Compound & Symmetry & Functional & Result \\
\hline
Ti$_6$TaIn$_5$ & Cmmm & PBEsol & K$_0$ 114 GPa \\
In$_2$TiSe$_3$ & P2$_1$/m & r2SCAN+rVV10 & ΔE$_f$ -0.8 eV atom⁻¹ \\
Ti$_3$MnCr$_4$ & Im-3m & PBEsol & ΔE$_f$ 0.1 eV atom⁻¹ \\
V2MoFe & Pmma & PBEsol & calculated E$_{gap}$ 0.0 eV \\